Q: What does PET-MAD-S 1.6 (machine-learned potential) give for Sc₂ZnSb₄ in #115?
A: The atomic volume is 24 Å³ per atom.